Calculations on Mg4CuGa (I422) (-3% biaxial strain in the (100) plane) with HSE (remark: doubtful) yield an elastic strain energy of 2.236 meV/atom.